SevenNet-0 (machine-learned potential) run on orthorhombic PdPtFe₂ (space group Cmcm) finished: energy relative to the Pmmm order = 1.943 meV/atom
EAM (force field) run on tetragonal CuCoFe₂ (space group P4/mmm) finished: energy relative to the Pmmm order = 6.995 meV/atom
PBE0 run on orthorhombic AlIn₂ScN₄ (space group Fmmm) (remark: doubtful: it includes the strain energy of another functional's geometry) finished: energy relative to the Pmmm order = -30.65 meV/atom
PW91 run on orthorhombic GeHf₃O₈ (space group Cmcm) (remark: doubtful: it includes the strain energy of another functional's geometry) finished: energy relative to the Pmmm order = -4.603 meV/atom
AM05 run on Ti2CN (space group Pmmm), P4/mmm order (remark: doubtful: it includes the strain energy of another functional's geometry) finished: energy relative to the Pmmm order = -14.96 meV/atom
PET-MAD-S 1.6 (machine-learned potential) run on orthorhombic NbTi₂N₃ (space group Immm) finished: energy relative to the Pmmm order = -9.216 meV/atom
PBE+SOC run on monoclinic CdCsI₂Br (space group C2) finished: energy relative to the Pmmm order = 4.727 meV/atom
SevenNet-l3i5 (machine-learned potential) run on orthorhombic CdMg₃F₈ (space group Cmcm) finished: energy relative to the Pmmm order = -20.40 meV/atom
rVV10 run on tetragonal Rh₂FeCr (space group I4/mmm) (remark: doubtful: it includes the strain energy of another functional's geometry) finished: energy relative to the Pmmm order = 3.582 meV/atom
HSE06 run on SnPb3SSe2Te (space group Fmmm) (remark: doubtful: it includes the strain energy of another functional's geometry) finished: energy relative to the Pmmm order = 9.797 meV/atom
revTPSS run on orthorhombic Ta₂CN (space group Pmmn) (remark: doubtful: it includes the strain energy of another functional's geometry) finished: energy relative to the Pmmm order = 11.27 meV/atom